Simulation summary

Calculations on WHf3N6 (R3) with r2SCAN yield a calculated band gap of 1.74 eV. With r2SCAN, we obtain for Fe5NiB16N16S6 (C2) a calculated band gap of 0.00 eV. Calculations on BaW2P2Se2 (Pmm2) with HSE06 with spin-orbit coupling yield a calculated band gap of 0.92 eV. Calculations on Pd3S4 (Fd-3m) with r2SCAN yield a calculated band gap of 0.00 eV.